Simulation summary

We ran LDA on Lu3TlC (space group Pm-3m, No. 221) (lattice fixed to that of La3TlC) and found that its DOS within ~0.2 eV of E_F is 0.160 states/eV per atom.
When SrPbAs (space group Cmcm, No. 63) is calculated with PBEsol, the DOS within ~0.2 eV of E_F is 0.384 states/eV per atom.
We ran HSE06 on ordered NdP0.5Sb0.5 (space group P4/mmm, No. 123) (lattice fixed to that of La2PSb) and found that its DOS within ~0.2 eV of E_F is 0.028 states/eV per atom, its spin polarization near the Fermi level is -11.76 % and its highest spin magnetic moment among all atomic sites is 3.037 μ_B.
We ran mBEEF on PtRu3 (space group Pm-3m, No. 221) (lattice fixed to that of PtCu3) and found that its DOS within ~0.2 eV of E_F is 0.774 states/eV per atom and its average Fermi velocity is 7.399 10⁵ m/s.
When Ti3Zn2Cd (space group Cmmm) is calculated with LDA, the DOS within ~0.2 eV of E_F is 1.283 states/eV per atom and the highest spin magnetic moment among all atomic sites is 0.000 μ_B.
When CuPtAgAl (space group F-43m) is calculated with SCAN, the DOS within ~0.2 eV of E_F is 0.297 states/eV per atom and the average Fermi velocity is 11.20 10⁵ m/s.
We ran r2SCAN+SOC on Pt2CuLi (space group Pmmm, No. 47) (lattice fixed to that of Pt2CuZn) and found that its DOS within ~0.2 eV of E_F is 0.754 states/eV per atom and its average Fermi velocity is 3.735 10⁵ m/s.
We ran PBEsol on SrLaPt2Zn2 (space group P-3m1, No. 164) (remark: doubtful) and found that its DOS within ~0.2 eV of E_F is 0.570 states/eV per atom.
We ran optPBE-vdW on LaAuSi (space group Pmma, No. 51) and found that its DOS within ~0.2 eV of E_F is 0.636 states/eV per atom.
We ran PBEsol on Ti5Pd (space group Cmmm, No. 65) (+3% [100] uniaxial strain, lateral dimensions fixed) and found that its DOS within ~0.2 eV of E_F is 1.483 states/eV per atom, its E_strain is 8.817 meV per atom and its axial stress under uniaxial loading (tensile positive) is 5.327 GPa.
We ran SCAN+rVV10 on Mg2Pt6C (space group Fm-3m, No. 225) (lattice fixed to that of Mg2Rh6C) and found that its DOS within ~0.2 eV of E_F is 0.117 states/eV per atom.
We ran PBEsol on VZn3 (space group P63/mmc) and found that its DOS within ~0.2 eV of E_F is 0.577 states/eV per atom, its spin polarization near the Fermi level is 25.58 %, its Voigt–Reuss–Hill shear modulus is 59.58 GPa, its VRH-averaged elastic modulus E is 154.6 GPa, its highest spin magnetic moment among all atomic sites is 0.719 μ_B and its energy difference ΔE with respect to the Pm-3m phase is 85.97 meV per atom.
We ran SCAN+rVV10 on V2GaN (space group P63/mmc) and found that its DOS within ~0.2 eV of E_F is 0.757 states/eV per atom.
When As3Se2 (space group R-3m, No. 166) is calculated with BEEF-vdW, the DOS within ~0.2 eV of E_F is 0.503 states/eV per atom.
We ran PBEsol on MgCuZn (space group Pm) and found that its DOS within ~0.2 eV of E_F is 0.237 states/eV per atom, its ħω_p (directional average) is 7.165 eV and its directionally averaged resistivity–mean free path product is 10.96 10⁻¹⁶ Ω m².
When TiSnS3Se (space group Pm) (at 2 GPa) is calculated with r2SCAN+D3(BJ), the DOS within ~0.2 eV of E_F is 0.151 states/eV per atom.